Calculated properties

| Crystal | Symmetry | Method | Remark | Fermi-level limit for hole doping measured upward from the top of the valence band [eV] | n-type doping limit below the CBM [eV] |
|---|---|---|---|---|---|
| cubic SnO2 | No. 205 | r2SCAN with HSE06 band edges | - | 1.26 | -2.34 |
| Cd8Te7Se | No. 216 | r2SCAN+rVV10 with HSE06 band edges | - | -0.23 | -0.47 |
| Ca2MgAs2 | No. 36 | r2SCAN+rVV10 with HSE06 band edges | - | 0.31 | -0.15 |
| Cu2InAlTe4 | I-4 | r2SCAN+rVV10 with HSE06 band edges | - | -0.28 | 0.82 |
| defect chalcopyrite HgAl2Se4 | I-4 | r2SCAN with HSE06 band edges | - | 0.81 | 0.11 |
| KBaYSi2O7 | No. 14 | r2SCAN with HSE06 band edges | only lower bounds | 1.57 | 1.46 |
| K2AgAs3Se6 | No. 14 | r2SCAN+rVV10 with HSE06 band edges | only lower bounds | -0.04 | 0.67 |
| AgMg2InS4 | I-42m | r2SCAN with HSE06 band edges | - | 0.99 | 0.55 |
| wurtzite GaN | No. 186 | r2SCAN with HSE06 band edges | - | 0.14 | -1.20 |
| Lu2O3 | Ia-3 | r2SCAN with HSE06 band edges | - | 0.39 | -0.25 |
| Ag2(NO3)Br | Pnma | r2SCAN with HSE06 band edges | only lower bounds; By its imaginary polar vibration the perfect crystal would distort at 0 K, and these numbers are for the undistorted form | 0.30 | 1.74 |
| In2O(PO4) | No. 2 | r2SCAN with HSE06 band edges | - | 1.11 | -0.05 |